DFT results

Crystal & Symmetry & Case & Functional & Result \\
\hline
CsCl-type KH & Pm-3m & carriers: holes & PBEsol, with HSE06's band energies & mobility of holes along the most favourable axis, computed using full matrix elements 220 cm²/(V s); product of the hole mobility and the 3/2 power of the relative DOS effective mass 77 cm²/(V s); momentum scattering time of holes 65 fs; fraction of hole resistivity due to acoustic-phonon scattering 10 %; valence-band DOS mass m*_DOS based on HSE06 band energies 0.50 m₀ \\
zinc-blende BP & F-43m & carriers: holes & PBEsol, with HSE06's band energies & mobility of holes along the most favourable axis, computed using full matrix elements 1100 cm²/(V s); product of the hole mobility and the 3/2 power of the relative DOS effective mass 940 cm²/(V s); momentum scattering time of holes 270 fs; magnitude of the Seebeck coefficient at a hole concentration of 10¹⁸ cm⁻³ in that model 440 μV/K; acoustic-phonon contribution to the hole resistivity, to the nearest 5% 55 %; valence-band DOS mass m*_DOS based on HSE06 band energies 0.92 m₀ \\
Li2NaH3 & Cmc21 & carriers: holes & PBEsol, with HSE06's band energies & mobility of holes along the most favourable axis, computed using full matrix elements 8 cm²/(V s); product of the hole mobility and the 3/2 power of the relative DOS effective mass 45 cm²/(V s); momentum scattering time of holes 5 fs; acoustic-phonon contribution to the hole resistivity, to the nearest 5% 30 %; valence-band DOS mass m*_DOS based on HSE06 band energies 4.61 m₀ \\
NaH & P63/mmc & carriers: holes & PBEsol, with HSE06's band energies & mobility of holes along the most favourable axis, computed using full matrix elements 77 cm²/(V s); μp in the basal plane of a uniaxial (tetragonal, trigonal or hexagonal) crystal 41 cm²/(V s); μh along c (tetragonal, trigonal or hexagonal) 77 cm²/(V s); product of the hole mobility and the 3/2 power of the relative DOS effective mass 120 cm²/(V s); momentum scattering time of holes 32 fs; acoustic-phonon contribution to the hole resistivity, to the nearest 5% 15 % \\
BaLiH3 & Pm-3m & carriers: holes & PBEsol, with HSE06's band energies & mobility of holes along the most favourable axis, computed using full matrix elements 510 cm²/(V s); product of the hole mobility and the 3/2 power of the relative DOS effective mass 380 cm²/(V s); momentum scattering time of holes 110 fs; fraction of hole resistivity due to acoustic-phonon scattering 20 %; valence-band DOS mass m*_DOS based on HSE06 band energies 0.82 m₀ \\